{"compound": "CuAg3Hg2Sn2Te8", "space_group": "C2", "method": "HSE12", "computed band gap [eV]": 0.52}